DFT results

At the r²SCAN shifted to the HSE06 gap level, NdPS (space group Pnma, no. 62) shows a n$_{∞}$ of 3.09, an optical dielectric constant of 9.58, a refractive index n (λ = 589 nm) of 3.40, a Δn (long-wavelength limit) of 0.158, a birefringence Δn at 589 nm of 0.501 and a photon energy at which the direct absorption coefficient reaches 1 μm⁻¹ of 1.45 eV.

According to DFT-r2SCAN, Na$_{4}$LiReO$_{6}$ (space group C2/m, no. 12) has a formation energy of -1.94 eV per atom.

In experiments on Ta3Al (phase not stated), the band gap is 0 eV (metallic, no gap). According to DFT-r2SCAN, Ta$_{3}$Al (space group Cmcm, no. 63) has a bandgap calculated with spin–orbit coupling (SOC) of 0.00 eV.

At the DFT-r2SCAN level, CdHF3 (space group P21/c) shows a bandgap (r2SCAN, SOC not included) of 4.65 eV.

According to r²SCAN+rVV10, Sn$_{4}$SbTe$_{7}$ (space group P$\bar{3}$m1, no. 164) has an elastic modulus c$_{11}$ of 63.6 GPa, an elastic modulus c$_{12}$ of 24.7 GPa, an elastic modulus c$_{13}$ of 24.5 GPa, an elastic modulus c$_{33}$ of 37.7 GPa, an elastic modulus c$_{44}$ of 5.0 GPa and an elastic modulus c$_{14}$ of 3.1 GPa.

At the DFT-r2SCAN level, TiRhCuSn (space group F-43m) shows a DOS at the Fermi level (SOC included) of 0.13 per eV per atom.

According to DFT-r2SCAN, CuMn$_{4}$AlSe$_{8}$ (space group F$\bar{4}$3m, no. 216) has an elastic modulus c$_{11}$ of 87.0 GPa, an elastic modulus c$_{12}$ of 62.9 GPa and an elastic modulus c$_{44}$ of 34.1 GPa.

At the DFT-r2SCAN level, HfZr$_{3}$Bi$_{2}$P$_{2}$ (space group P3m1, no. 156) shows a ⟨V$_{Bader}$⟩(Hf) of 14.8 Å^3, a ⟨V$_{Bader}$⟩(Zr) of 15.1 Å^3, a ⟨V$_{Bader}$⟩(Bi) of 33.1 Å^3 and a ⟨V$_{Bader}$⟩(P) of 24.1 Å^3.